Calculated properties

F-43m BP containing 6.7×10²⁰ cm⁻³ of C_P defects (1.56% of P sites), periodically repeated neutral dopants, lattice constants fixed at the undoped r2SCAN values, no SOC | r2SCAN (remark: not checked against measurements) | hole–dopant scattering potential (rms matrix element × cell volume) for states 0.60 Å⁻¹ apart and 0.33 eV from the band edge 15 eV Å³
magnesium-doped 4H-SiC (P6_3mc) containing 1.3×10²¹ cm⁻³ of substitutional Mg_C (2.78% of that sublattice), periodic array of neutral dopants, site beside 4 Si (quasi-cubic), at the undoped r2SCAN lattice, site symmetry 1, no spin-orbit coupling | TASK on r2SCAN geometries (remark: not checked against measurements; another form is close in energy, and other methods may prefer it) | hole–dopant scattering potential (rms matrix element × cell volume) for states 0.79 Å⁻¹ apart and 0.27 eV from the band edge 94 eV Å³
ZnSe (F-43m) at 6.25% P occupancy of the Se site (1.4×10²¹ P atoms per cm³), periodically repeated neutral dopants, lattice constants fixed at the undoped r2SCAN values, no SOC | HSE06 on r2SCAN geometries (remark: not checked against measurements) | hole–dopant scattering potential (rms matrix element × cell volume) for states 0.78 Å⁻¹ apart and 0.21 eV from the band edge 100 eV Å³
2H-WS2 (P63/mmc) with V on 3.12% of the W sites (5.7×10²⁰ cm⁻³), bulk layered crystal, periodic array of neutral dopants, at the undoped r2SCAN+rVV10 lattice, no spin-orbit coupling | HSE06 on r2SCAN+rVV10 geometries (remark: not checked against measurements) | hole–dopant scattering potential (rms matrix element × cell volume) for states 0.57 Å⁻¹ apart and 0.52 eV from the band edge 120 eV Å³
HfS2 (P-3m1) with N on 1.04% of the S sites (3.1×10²⁰ cm⁻³), bulk layered crystal, periodic array of neutral dopants, at the undoped r2SCAN+rVV10 lattice, no spin-orbit coupling | r2SCAN on r2SCAN+rVV10 geometries (remark: not checked against measurements) | hole–dopant scattering potential (rms matrix element × cell volume) for states 0.50 Å⁻¹ apart and 0.02 eV from the band edge 21 eV Å³
F-43m ZnTe containing 5.6×10²⁰ cm⁻³ of P_Te defects (3.12% of Te sites), neutral dopants in a periodic supercell, lattice constants fixed at the undoped r2SCAN+rVV10 values, without SOC | TASK on r2SCAN geometries (remark: not checked against measurements) | hole–dopant scattering potential (rms matrix element × cell volume) for states 0.52 Å⁻¹ apart and 0.21 eV from the band edge 34 eV Å³
ZnSe (F-43m) at 6.25% As occupancy of the Se site (1.4×10²¹ As atoms per cm³), periodically repeated neutral dopants, lattice constants fixed at the undoped r2SCAN values, no SOC | LAK on r2SCAN geometries (remark: not checked against measurements) | hole–dopant scattering potential (rms matrix element × cell volume) for states 0.78 Å⁻¹ apart and 0.21 eV from the band edge 150 eV Å³
BN in the cubic F-43m structure with 6.25% of the B atoms replaced by Mg (5.3×10²¹ cm⁻³), periodically repeated neutral dopants, lattice constants fixed at the undoped r2SCAN values, no SOC | TASK on r2SCAN geometries (remark: not checked against measurements) | hole–dopant scattering potential (rms matrix element × cell volume) for states 1.23 Å⁻¹ apart and 0.47 eV from the band edge 59 eV Å³